According to PET-MAD-S 1.6 (machine-learned potential), the neutral V_Ta defect (site 1 of 2) in ordered TaW₀.₅Mo₀.₅P₂ [Amm2] (24 atoms per supercell, pure elements as reference) has a defect formation energy of 2.32 eV. According to DFT-r2SCAN, a neutral Te vacancy (site 3 of 3) in Cd8SSeTe6 [Pmm2] (32-atom cell, from the pure elements) (remark: doubtful: it includes the strain energy of another functional's geometry) has a defect formation energy of 2.80 eV.